{"formula": "regular Al-O bond near the interface of amorphous Al2O3 on β-Ga2O3(-201)", "case": "1.7 Å into the amorphous Al2O3 from interface 1, total charge 0, reaction: among the atoms of Al-O + H2, a step that breaks Al-O and forms Al-H", "xc": "r2SCAN meta-GGA", "remark": "one path at one site in one model; an end point may not be fully relaxed; the path dips below its start; not checked against measurements", "EIS relative to neutral site + H2(g) [eV]": 2.35}